DFT results

compound  space group  method  lowest optical-branch frequency at the BZ center (negative for an imaginary mode) [cm⁻¹]
Cd3BeS3Te  R3m  HSE06  48.03